Calculated properties

Formula	Space group	System	Theory	Result
HfTi2NbN4	P4mm	Cr substituting for Ti (site 1 of 2), 1 in 8	r²SCAN	density of states N(E) averaged over approximately E_F ± 0.4 eV 0.415 states/eV per atom; DOS spin polarization near E_F 2.73 %; largest atomic spin magnetic moment 2.542 μ_B
Pt8Ru	I4/mmm, #139	palladium substitutional on platinum (next to 10 Pt and 2 Ru), 1-in-24 replacement	HSE06	density of states N(E) averaged over approximately E_F ± 0.4 eV 1.056 states/eV per atom
Al3Pt4MgCa2	P-4m2, #115	-	rev-vdW-DF2	density of states N(E) averaged over approximately E_F ± 0.4 eV 0.422 states/eV per atom
Sn4PdRhCa2	Amm2, #38	neutral calcium antisite on the rhodium site, calculated in a cell of 32 atoms	HSE06	density of states N(E) averaged over approximately E_F ± 0.4 eV 0.331 states/eV per atom